Simulation summary

BEEF-vdW (Quantum ESPRESSO, free layers: 2, layers: 4) gives oxygen on Ta(110) at -3% strain an adsorption energy ΔE_O at θ = 1/4 ML of -4.65 eV and a Φ(1/4 ML) − Φ(clean) of -0.19 eV.
r2SCAN meta-GGA gives a Σ9(221) molybdenum bicrystal with oxygen occupying grain-boundary interstice 1 a grain boundary segregation energy per defect of -2.39 eV, a grain boundary excess energy of 0.992 J/m^2, an excess volume ΔV/A of 0.448 angstrom and an area-specific resistance (ASR) of 1.091 fΩ m².
kinetic Monte Carlo on r2SCAN (our DFT code) predicts that oxygen on Pt_ML/Ir(111) exposed to 1000 L O2 at 350 K has an O adatom coverage of 0.00 ML.
PET-MAD (a learned potential) gives Si hopping along O-Si⁴⁺-NH(for O) at a rough Si(001)/SiO2 interface (around 32: Si-O-Si 163° and 128°) at +3.9% strain with charge +2 an E_form vs. the atom in crystalline Si and a host of equal charge of 3.63 eV and an E_final − E_initial for the jump of -1.15 eV.